We ran the study of a defect in HSE06 (with r2SCAN's lattice and size correction) on an interstitial cobalt atom in scheelite-type ScVO4 and found that its defect's donor level by HSE06, below the conduction-band bottom is 1.46 eV, its defect's acceptor level by HSE06, above the valence-band top is 2.85 eV and its defect's deepest level by HSE06, from the nearer band edge is 2.04 eV.
When a molybdenum-for-aluminum substitution in ordered Ga1.5Al0.5O3 (P-1) is calculated with the study of a defect in HSE06 (with r2SCAN's lattice and size correction), the defect's donor level by HSE06, below the conduction-band bottom is 0.85 eV and the defect's deepest level by HSE06, from the nearer band edge is 1.93 eV.
When an antimony-for-germanium substitution in ordered GeSe0.25S0.75 (P-1) is calculated with the study of a defect in HSE06 (with r2SCAN+rVV10's lattice and size correction), the defect's donor level by HSE06, below the conduction-band bottom is 0.46 eV, the defect's acceptor level by HSE06, above the valence-band top is 1.18 eV and the defect's deepest level by HSE06, from the nearer band edge is 0.46 eV.
When an interstitial copper atom in In1 Si1 Te3 (P-31m) is calculated with the study of a defect in HSE06 (in r2SCAN+rVV10's lattice), the defect's donor level by HSE06, below the conduction-band bottom is 0.24 eV and the defect's deepest level by HSE06, from the nearer band edge is 0.24 eV.
We ran the study of a defect in HSE06 (with r2SCAN's lattice and size correction) on a copper-for-silicon substitution in moganite (SiO2) and found that its defect's donor level by HSE06, below the conduction-band bottom is 7.32 eV, its defect's acceptor level by HSE06, above the valence-band top is 2.01 eV and its defect's deepest level by HSE06, from the nearer band edge is 3.47 eV.
When Zn on In's site in BiIn3S4 (Cc) is calculated with the study of a defect in HSE06 (on r2SCAN+rVV10's structures), the defect's donor level by HSE06, below the conduction-band bottom is 0.03 eV, the defect's acceptor level by HSE06, above the valence-band top is 1.17 eV and the defect's deepest level by HSE06, from the nearer band edge is 0.03 eV.
When Si on Mg's site in Mg3ZnO4 (Pm-3m) is calculated with a hydrogen-like model (on r2SCAN's band mass) (remark: a hydrogen-like estimate), the defect's donor level by HSE06, below the conduction-band bottom is 0.03 eV and the defect's deepest level by HSE06, from the nearer band edge is 0.11 eV.
When a selenium antisite on the antimony site in As1 Sb1 Se3 (Pnma) is calculated with the study of a defect in HSE06 (with r2SCAN+rVV10's lattice and size correction), the defect's donor level by HSE06, below the conduction-band bottom is 0.56 eV, the defect's acceptor level by HSE06, above the valence-band top is 0.43 eV and the defect's deepest level by HSE06, from the nearer band edge is 0.43 eV.